First-principles data

DFT-HSE06 run on TaTi2C3 (space group P-3m1, #164), N substitutional on C (next to 3 Ta and 3 Ti), site fraction 1/12 finished: D(E) averaged from about 0.4 eV below to about 0.4 eV above E_F = 0.204 states/eV per atom
DFT (LDA) run on BaZnO2 (barium zincate) (space group Pna21, #33) finished: calculated minimum direct band gap = 2.260 eV
DFT (LDA) run on Co2Pt2NiAl (space group P4mm, #99), (110) facet, t_film = 5.7 Å finished: magnetization M = 0.6 μB/atom
DFT-r2SCAN run on Cu2HgSiSe4 (space group I-42m), neutral Hg interstitial, 32-atom cell, from the pure elements finished: E_form = 2.8 eV
DFT-PBEsol run on PdPt3Si8 (space group C2/m, #12) finished: volume per atom = 16 Å3/atom
DFT-r2SCAN run on Au7Ag5 (space group C2/m, #12), Pd substitutional on Ag (next to 5 Ag and 7 Au), site fraction 1/15 finished: a = 12.42 Å, cell parameter along the b axis = 4.132 Å, unit-cell edge length c = 9.102 Å, mean dopant–neighbour distance over the 12 closest atoms = 2.887 Å, volume change per atom = -0.396 %
SevenNet-l3i5 (machine-learned potential) run on Y4Mg6SiGe3 (space group P1) finished: enthalpy of formation = -0.5 eV/atom
MS1 run on SrN (space group C2/m), (110) surface, 9.0 Å film finished: work function Φ = 2.2 eV
optPBE-vdW run on ordered In1.5Al0.5NAs (space group Cm, #8) finished: calculated band-gap energy = 0.0 eV
r²SCAN+rVV10 run on Rb2LiRhBr6 (space group P-3m1), (10-10) surface, 18.9 Å film finished: VBM depth below vacuum = 5.5 eV
DFT-PBEsol run on K2NaInSb2 (space group Cmce, #64), neutral vacant In site, supercell of 24 atoms (remark: doubtful: the moment doesn't fit the electron count, so bands are partly filled on this k-mesh) finished: calculated widest band gap in the vicinity of the Fermi level = 0.522 eV, calculated energy gap between occupied and unoccupied states = 0.000 eV
r²SCAN+SOC run on Sr3Al2Sn2 (space group Immm, #71), (100) facet, t_film = 11.1 Å (remark: doubtful: it includes the strain energy of another functional's geometry) finished: E_surf = 0.9 J/m²
HSE12s run on ScFeSi (space group P4/nmm, #129), (100) facet, t_film = 9.7 Å (remark: doubtful: it includes the strain energy of another functional's geometry) finished: E_surf = 0.3 J/m²
r²SCAN+SOC run on Ca3La2 (space group R-3m, #166) finished: D(E) averaged from about 0.4 eV below to about 0.4 eV above E_F = 1.271 states/eV per atom
DFT-PBEsol run on CaPtAl, (100) surface slab, roughly 7 Å in thickness, outermost Al sites occupied by Ga finished: work function Φ = 4.0 eV
PBEsol+DMFT run on Cr3GaC (space group Cmcm) finished: largest lasting magnetic moment of any d shell in the paramagnetic regime = 0.441 μB, max. instantaneous d moment = 2.040 μB
DFT-r2SCAN run on Cu2C3S3 (space group P-1, #2), Si substitutional on C (site 3 of 3), 16.7% Si substitution finished: a = 3.924 Å, cell parameter along the b axis = 8.726 Å, unit-cell edge length c = 8.163 Å, mean dopant–neighbour distance over the 2 closest atoms = 1.786 Å, volume change per atom = 4.140 %
DFT-PBEsol run on Mn3N, (11-20) surface slab, roughly 8 Å in thickness, outermost Mn sites occupied by Fe finished: work function Φ = 4.4 eV
DFT-PBEsol run on RhPt5 (space group P4/mmm), Cu substituting for Pt (site 3 of 3), 1 in 45 finished: D(E) averaged from about 0.4 eV below to about 0.4 eV above E_F = 1.468 states/eV per atom
optB88-vdW run on La3Ag2Al7 (space group R-3m, #166) (remark: doubtful: it includes the strain energy of another functional's geometry) finished: enthalpy of formation = -0.5 eV/atom
MS1 run on Nb2WSi6 (space group C222, #21) finished: enthalpy of formation = -0.3 eV/atom
HSE12s run on WV2IrO8 (space group Imm2, #44), Sc substitutional on vanadium (site 2 of 2), site fraction 1/6 finished: D(E) averaged from about 0.4 eV below to about 0.4 eV above E_F = 0.001 states/eV per atom, net spin magnetization integrated over the cell = 7 μB, largest atomic spin magnetic moment = 1.613 μB
DFT-r2SCAN run on UAs (uranium arsenide) (space group Fm-3m, #225), (001) facet, t_film = 11.4 Å finished: magnetization M = 1.3 μB/atom
DFT-r2SCAN run on SrMgPdZn (space group R3m, #160), neutral Pd-on-Mg antisite, 32-atom cell, chemical potentials of the pure elements finished: E_form = -0.5 eV